crystal & space group & theory & result \\
\hline
CuScSbCl & R3m & PBE+D3(BJ) & ρ_calc 5.094 g/cm3; average nearest-neighbor distance 2.624 Å; lattice parameter a 3.421 Å; lattice parameter c 25.63 Å; average Sb-site bond length (4 nearest neighbors) 2.881 Å \\
ordered InAs0.25P0.75 & Cc & PBE & ρ_calc 4.795 g/cm3; average nearest-neighbor distance 2.588 Å; lattice parameter a 8.486 Å; lattice parameter b 14.70 Å; lattice parameter c 8.153 Å; β (conventional cell) 121.3 degrees \\